Computed values

According to r²SCAN+rVV10, SrPuBr6 (R-3) has a magnetization of 0.17 T.
At the r2SCAN level, Am2ON (R-3m) shows a magnetization of 2.37 T and a spin polarization at the Fermi level of 97 %.